Simulation summary

According to DFT-PBEsol, Ti3MoAl2 (P-3m1) has a single-crystal elastic constant C33 of 275.4 GPa, a single-crystal elastic constant C44 of 67.03 GPa, a Poisson's ratio (Hill) of 0.294, an aggregate compressional wave velocity VP of 6.794 km/s, a polycrystalline transverse sound velocity of 3.671 km/s and a Debye characteristic temperature from elastic data of 487.9 K.

According to DFT (LDA), FePtRhGe (F-43m, cubic) has an E_f of -0.1 eV atom⁻¹.